Computed values

We ran LAK on Al₃BP₃Sb (space group Amm2) and found that its volume is 20.5 Å³ per atom. When CrOsCo₄Al₂ (space group R3̄m) is calculated with PET-OMat-S (machine-learned potential), the volume is 12.1 Å³ per atom. When Ge2ZnO3 (space group P21/m) is calculated with LDA, the volume is 13.2 Å³ per atom. We ran PET-OMat-S (machine-learned potential) on Pd₂In (space group Pnma) and found that its volume is 17.0 Å³ per atom.